At the r2SCAN meta-GGA level, the (001) face of BaAg2SiTe4 [I222] (remark: perhaps lowered by a distortion) shows a γ_surf of 0.3 J/m^2.